Computed values

We ran DFT-PBEsol on Ca substituting for Ba in tetragonal BaO2 (I4/mmm) (1 in 8) and found that its substitutional energy is 0.27 eV.
When Mn_W in ThWB4 (Cmmm) (substitution level 1/4) is calculated with DFT-PBEsol, the substitutional energy is 0.18 eV.
We ran DFT (r2SCAN) on As substituting for O (site 3 of 6) in Ta3NbO10 (Amm2) (1 in 20) (remark: doubtful: it includes the strain energy of another functional's geometry) and found that its substitutional energy is 5.79 eV.
We ran DFT-PBEsol on Bi_W in NbW2CN2 (P-6m2) (-2.4% biaxial strain in the (0001) plane (indexed on the ordered cell), 1 in 8) and found that its substitutional energy is 7.76 eV.
We ran vdW-DF on W_Mo in gamma-molybdenum monocarbide (substitution level 1/18) (remark: doubtful: it includes the strain energy of another functional's geometry) and found that its substitutional energy is -0.02 eV.
We ran DFT (r2SCAN) on Ga_Si in B31 nickel monosilicide (substitution level 1/16) and found that its substitutional energy is 0.19 eV.
We ran PET-MAD-S 1.6+D3(BJ) (machine-learned potential) on Sb_S in a sheet of tungsten disulfide (WS2) (-2% in-plane biaxial strain, 1 in 24 substituted) and found that its substitutional energy is 2.02 eV.
When Al_Hf in HfSnS4 (P-3m1) (substitution level 1/4) is calculated with r²SCAN+rVV10, the substitutional energy is 3.65 eV.